Simulation summary

We ran r2SCAN+rVV10 on trigonal SrMg₂N₂ (P3̄m1, no. 164) and found that its modulus of rigidity (G) is 79 GPa and its Young's modulus is 189 GPa.

When Sc3MoO7 (C2221) is calculated with r2SCAN+U, the mass density is 4.54 g/cc and the signed distance to the hull of all other phases (positive above) is 78 meV per atom.